Formula & Symmetry & Case & Functional & Remark & Result & experiment \\
\hline
cubic Laves phase Al$_2$Lu & No. 227 & keeping the ScAl$_2$ lattice & GGA-PBE & - & bulk modulus B 108 GPa & - \\
AlGa$_5$N$_6$ & No. 146 & (0001) in-plane biaxial strain of -1.6% & r²SCAN & - & conduction-band effective mass 0.22 m_e & - \\
C$_2$GeSn$_3$ & No. 156 & P = 12 GPa & GGA-PBEsol & - & volume 17.2 Å³ per atom & - \\
CuInS$_2$ & No. 194 & - & GGA-PBEsol & - & density ρ 4.482 g/cm^3; average nearest-neighbor distance 2.235 Å; unit cell dimension a 3.859 Å; c-axis length 13.93 Å; average In-site bond length (6 nearest neighbors) 2.618 Å & CuInS2 (chalcopyrite, I-42d): density 4.75 g/cm³ \\
AuO$_2$Sb & No. 166 & keeping the AuAlO$_2$ lattice & GGA-PBE & - & density of electronic states g(E) within roughly 0.2 eV on either side of the Fermi level 0.443 states/eV per atom; average Fermi velocity 4.637 10⁵ m/s & - \\
C$_2$CaGa$_2$ & No. 10 & - & WC & - & enthalpy of formation 0.48 eV/atom & - \\
Ag$_2$CoCu & No. 25 & P = 3 GPa & GGA-PBE & - & density of electronic states g(E) within roughly 0.2 eV on either side of the Fermi level 0.915 states/eV per atom; spin polarization near E$_F$ -66.71 %; maximum local spin moment 1.604 Bohr magnetons & - \\
Fe$_4$Mn & No. 139 & - & MEAM (force field) & doubtful: it relaxed to a cell whose proportions differ from the given one's by over 8% & bulk modulus B 164 GPa & - \\